First-principles data

crystal  space group  system  method  remark  result
LuZr3  P-6m2  -  PBEsol  doubtful  intraband plasma energy for polarisation parallel to the c axis 2.578 eV; ρ_0 × λ (∥ c) 22.75 10⁻¹⁶ Ω m²
AlB2-type titanium diboride  -  -  r2SCAN  doubtful  intraband plasma energy for polarisation parallel to the c axis 3.519 eV
MoZrGe2Sb2  P4mm  -  r2SCAN  doubtful  intraband plasma energy for polarisation parallel to the c axis 2.353 eV; ρ_0 × λ (∥ c) 40.51 10⁻¹⁶ Ω m²
InV2  I4/mmm  -  r2SCAN+D3(BJ)  doubtful  intraband plasma energy for polarisation parallel to the c axis 2.191 eV; ρ_0 × λ (∥ c) 46.87 10⁻¹⁶ Ω m²
Zn2Ag2ZrSr  P-3m1  -  PBEsol  doubtful  intraband plasma energy for polarisation parallel to the c axis 2.012 eV; ρ_0 × λ (∥ c) 45.50 10⁻¹⁶ Ω m²
SnCu2Ba  R-3m  with the lattice vectors of BaAu2Sn  PBEsol  doubtful  intraband plasma energy for polarisation parallel to the c axis 2.038 eV
GaLa3  I4/mmm  -  r2SCAN  doubtful  intraband plasma energy for polarisation parallel to the c axis 4.391 eV
ZnPd2Ba  R-3m  -  PBEsol  doubtful  intraband plasma energy for polarisation parallel to the c axis 3.315 eV
Cu5W  P-62m  -  PBEsol  doubtful  intraband plasma energy for polarisation parallel to the c axis 3.092 eV
Nb2YGe2  I4/mmm  -  PBEsol  doubtful  intraband plasma energy for polarisation parallel to the c axis 2.995 eV
Ru5W  P-62m  -  PBEsol  doubtful  intraband plasma energy for polarisation parallel to the c axis 5.036 eV
Zn2PdHf  P4/mmm  -  PBEsol  doubtful  intraband plasma energy for polarisation parallel to the c axis 3.980 eV
CdTi2Mo  P4/mmm  -  r2SCAN  doubtful  intraband plasma energy for polarisation parallel to the c axis 3.811 eV
BaZnCu  P-6m2  on the lattice of BaAuCu  r2SCAN+D3(BJ)-ATM  doubtful  intraband plasma energy for polarisation parallel to the c axis 4.286 eV
Zn2CuAg  I-4m2  -  PBEsol  doubtful  intraband plasma energy for polarisation parallel to the c axis 6.785 eV
Au2MoMg  P4/mmm  with the lattice vectors of MgMoIr2  r2SCAN  doubtful  intraband plasma energy for polarisation parallel to the c axis 3.669 eV
GaIn2Te3  P-3m1  -2% isotropic strain within the (0001) plane  r2SCAN  doubtful  intraband plasma energy for polarisation parallel to the c axis 5.700 eV; energy relative to the unstrained structure 4.982 meV/atom
Zn2SrBaGe2  P-3m1  -  r2SCAN  doubtful  intraband plasma energy for polarisation parallel to the c axis 0.932 eV; ρ_0 × λ (∥ c) 173.0 10⁻¹⁶ Ω m²
Ir2CaBaN2  P-4m2  -  r2SCAN  doubtful: two programs disagree under PBEsol  intraband plasma energy for polarisation parallel to the c axis 1.131 eV; ρ_0 × λ (∥ c) 189.2 10⁻¹⁶ Ω m²
CuNi  P-6m2  with the lattice vectors of PdCu  vdW-DF2  -  intraband plasma energy for polarisation parallel to the c axis 3.737 eV; orientationally averaged ρλ figure of merit 9.520 10⁻¹⁶ Ω m²; resistivity–mean free path product in the basal plane 8.115 10⁻¹⁶ Ω m²; ρ_0 × λ (∥ c) 14.56 10⁻¹⁶ Ω m²
TaRu2Cu  I-4m2  on the lattice of TaRu2Pt  r2SCAN  -  intraband plasma energy for polarisation parallel to the c axis 3.949 eV; orientationally averaged ρλ figure of merit 12.82 10⁻¹⁶ Ω m²; resistivity–mean free path product in the basal plane 12.65 10⁻¹⁶ Ω m²; ρ_0 × λ (∥ c) 13.19 10⁻¹⁶ Ω m²
AgPd3  I4/mmm  -  r2SCAN  doubtful  intraband plasma energy for polarisation parallel to the c axis 3.902 eV
Nb2B  R3m  -  r2SCAN  doubtful  intraband plasma energy for polarisation parallel to the c axis 1.758 eV; ρ_0 × λ (∥ c) 40.77 10⁻¹⁶ Ω m²
InHf  P4/nmm  -  r2SCAN  doubtful  intraband plasma energy for polarisation parallel to the c axis 3.541 eV; ρ_0 × λ (∥ c) 25.12 10⁻¹⁶ Ω m²
CuPd2Ti  I4/mmm  with the lattice vectors of HfPd2Cu  PBEsol  doubtful  intraband plasma energy for polarisation parallel to the c axis 4.419 eV
RuPtNi2Ge2  P4mm  -  PBEsol  -  intraband plasma energy for polarisation parallel to the c axis 2.888 eV; orientationally averaged ρλ figure of merit 17.43 10⁻¹⁶ Ω m²; resistivity–mean free path product in the basal plane 18.81 10⁻¹⁶ Ω m²; ρ_0 × λ (∥ c) 15.21 10⁻¹⁶ Ω m²; Poisson's ratio (Voigt–Reuss–Hill average) 0.401
CuNiSr2P2  P-6m2  -  PBEsol  doubtful  intraband plasma energy for polarisation parallel to the c axis 0.374 eV; ρ_0 × λ (∥ c) 403.9 10⁻¹⁶ Ω m²
PtTi2N  R-3m  with the lattice vectors of Ti2RhN  PBEsol  doubtful  intraband plasma energy for polarisation parallel to the c axis 2.199 eV
AgCu2Ru3  P3m1  -  PBEsol  -  intraband plasma energy for polarisation parallel to the c axis 3.879 eV; orientationally averaged ρλ figure of merit 6.940 10⁻¹⁶ Ω m²; resistivity–mean free path product in the basal plane 5.501 10⁻¹⁶ Ω m²; ρ_0 × λ (∥ c) 14.56 10⁻¹⁶ Ω m²; Poisson's ratio (Voigt–Reuss–Hill average) 0.323; speed of sound (longitudinal, polycrystalline) 5.517 km/s
CuTaHf  P4/nmm  -  PBEsol  doubtful  intraband plasma energy for polarisation parallel to the c axis 2.982 eV
Ga2ZnCuBa2  P-6m2  -  r2SCAN  doubtful  intraband plasma energy for polarisation parallel to the c axis 1.686 eV; ρ_0 × λ (∥ c) 45.31 10⁻¹⁶ Ω m²
CuBaSiGe2  I4mm  -  r2SCAN  doubtful  intraband plasma energy for polarisation parallel to the c axis 2.265 eV; ρ_0 × λ (∥ c) 69.09 10⁻¹⁶ Ω m²